Computed values

| Compound | Symmetry | Theory | Remark | ω_max(Γ) [cm-1] |
|---|---|---|---|---|
| Pt4Au | R-3m | PET-OMAD-S (machine-learned potential) | without LO-TO splitting | 183 |
| ZnAlGaSe2STe | P1 | DFT-r2SCAN | without LO-TO splitting | 402 |